formula	symmetry	system	theory	result
Al₃AsSb₂	#156	(112̄0) in-plane biaxial strain of -3%	PBE	lowest optical phonon at the zone centre (negative if imaginary) 41.58 cm⁻¹
In₂AsP	#156	-	r2SCAN	volume 27.1 Å³/atom